First-principles data

YScV2O6 [P-3m1], no spin
functional: r2SCAN
density of states N(E) averaged over approximately EF ± 0.2 eV: 0.930 states/eV per atom